N impurity at the hcp Ru (10-12)[1-210] symmetric tilt GB, interstitial, 1.46 solute atoms per nm²
functional: r²SCAN
shortest N-Ru distance: 1.95 Å
Bader charge of the N solute: -1.03 e
expansion normal to the boundary, relative to the clean one: 0.09 Å

InP (space group F-43m) doped with 3.1×10²⁰ cm⁻³ S occupying 1.56% of the P sublattice, periodic array of neutral dopants, at the undoped r2SCAN+rVV10 lattice, no spin-orbit coupling
functional: r²SCAN
remark: not checked against measurements
number of free electrons per dopant: 1